Computed values

| Compound | Space group | System | Functional | Result |
|---|---|---|---|---|
| trigonal Al3Ga5P8 | P3m1 | on the lattice of Ga5Al3As8 | EV93 | computed band gap 1.63 eV |
| LaRh2B2O | I4/mmm | - | MACE-MPA-0 (machine-learned potential) | bulk modulus K 193 GPa |
| monoclinic Zn2MgGe3As6 | C2 | - | r²SCAN | average volume per atom 23.2 Å³/atom |
| orthorhombic InRh3Mg2 | Cmmm | - | optB88-vdW | heat of formation -0.52 eV atom⁻¹ |